Calculated properties

Calculations on AlB2-type YB2 (space group P6/mmm) with SG4 yield a density of states within about 0.2 eV of the Fermi energy of 0.333 states/eV per atom and a mean magnitude of the group velocity on the Fermi surface of 6.050 10⁵ m/s. Calculations on Pd₃Ag₅ (space group Cmmm) with DFT (PBEsol) yield a density of states within about 0.4 eV of the Fermi energy of 0.437 states/eV per atom.